Computed values

Q: What does LDA give for the (100) surface of AgAlO2 in Pna21 (10.7 Å film)?
A: The electron affinity is 4.99 eV.

Task: estimate the r²SCAN result for a substitutional niobium impurity at the bismuth site in SrBi2O6 (strontium bismuth oxide) in P-31m (x_Nb = 25%).
Answer: lattice constant a 5.535 Å, lattice constant c 5.331 Å, mean distance from the doped site to its 6 nearest neighbours 2.006 Å and change in volume per atom -2.465 %